Calculated properties

crystal, case, theory, E_vac − EF [eV]
YSc2Ni3, "(110) film, about 9 Å thick, with Hf for the outermost Sc", r²SCAN, 3.46